* NbFePd4 in No. 65: r2SCAN (remark: doubtful: it includes the strain energy of another functional's geometry) heat of formation -0.3 eV per atom
* BeHgGe2P4 in Aem2: HSE06 V/N 20 Å³ per atom
* V3Cr2 in I4/mmm: HSE06 computed band gap E_g 0.0 eV
* Cr2TiW2N5 in P-6m2, P-6m2 order with 10% unlike pairs: PBEsol computed band gap E_g 0.0 eV
* C5FeO5 in No. 15: r²SCAN+rVV10 CBM effective mass 3.72 m₀
* CoPdNi4 in C2/m, +1.5% uniaxial strain along [100]: PBEsol D(E) averaged from about 0.2 eV below to about 0.2 eV above E_F 1.365 states/eV per atom, degree of spin polarisation around E_F -76.63 %, largest local spin magnetic moment μ_spin 1.837 μ_B, strain energy 1.294 meV atom⁻¹, uniaxial stress (tension positive) 2.624 GPa
* LaPt4CuGa2 in No. 12: MS-PBEl (remark: doubtful: it includes the strain energy of another functional's geometry) heat of formation -0.7 eV per atom
* In4AlP4Sb in No. 44, biaxial ε_∥ = -3%, (001) plane: r2SCAN d_max from Al to its first coordination shell 2.401 Å, strain perpendicular to the (001) plane 3.186 %
* C10H10O4Te2 in No. 2: rVV10 lowest q = 0 optical phonon frequency ν_opt (minus sign if imaginary) 52.24 cm⁻¹
* Ti2Te3 in No. 148, biaxially strained by +3% in the (10-10) plane, cell otherwise fixed: PBEsol D(E) averaged from about 0.2 eV below to about 0.2 eV above E_F 0.763 states/eV per atom, strain energy 18.25 meV atom⁻¹, average of the two in-plane principal stresses (tension taken as positive) 3.718 GPa
* KYO2 in P63/mmc: GW (G₀W₀@PBE) computed direct band gap 5.857 eV
* BiNbO4 in No. 15: PBEsol CBM effective mass 1.11 m₀
* W2NiPt in No. 123: EAM (force field) V/N 15 Å³ per atom
* NiCrSb2 in No. 194, using the NiWSb2 cell parameters: r2SCAN average nearest-neighbor distance ⟨d_NN⟩ 2.603 Å, mean bond length between the Cr site and its 8 nearest neighbours 2.839 Å
* Zr4HfAlN6 in C2/m, -1% biaxial strain in the (001) plane: HISS V/N 13 Å³ per atom
* ZnTaNi2 in No. 123: r2SCAN D_calc 11.78 g/cm3, average nearest-neighbor distance ⟨d_NN⟩ 2.533 Å, cell length a 2.764 Å, cell parameter along the c axis 6.708 Å, mean bond length between the Zn site and its 14 nearest neighbours 2.691 Å